| Formula | System | Functional | Remark | Result |
|---|---|---|---|---|
| initially unpassivated RuAl(110) with oxygen adsorbed to an areal density of 23.9 atoms/nm² | reaction H2O(g) → O(surface) + H2(g), A = 1.00 nm² per surface cell | RPBE//r2SCAN+rVV10 | r2SCAN+rVV10 missed its lab check; a rebuilt layer, which a real surface needn't reach; r2SCAN+rVV10's magnetism here may be an artefact | coverage-averaged reaction energy, 0 → this coverage -0.80 eV |
| initially clean Si(100)-p(2×2) with buckled dimers after adsorption of 5.1 HF molecules per nm² | reaction HF(g) → HF(surface, split or whole), A = 1.18 nm² per surface cell | RPBE//r2SCAN+rVV10 | r2SCAN+rVV10 missed its lab check on metals; a rebuilt layer, which a real surface needn't reach | coverage-averaged reaction energy, 0 → this coverage -2.08 eV; interval-averaged reaction energy (coverage from 3.4/nm² to the current coverage) -1.03 eV |